Simulation summary

Task: estimate the MACE-MPA-0 (machine-learned potential) result for substitutional iron on the manganese site (4-fold site) in NiMn5S8 (I-4m2) (sublattice concentration 1/10).
Answer: substitution energy 0.55 eV